DFT results

AlGa3P4 [Amm2] was studied in GFN1-xTB (tight binding), where its ΔE_mix vs. P42/mnm AlP and P42/mnm GaP equals -31.27 meV atom⁻¹. Within GFN1-xTB (tight binding), Al3GaP4 [Amm2] is found to have a ΔE_mix vs. P42/mnm AlP and P42/mnm GaP of -32.31 meV atom⁻¹.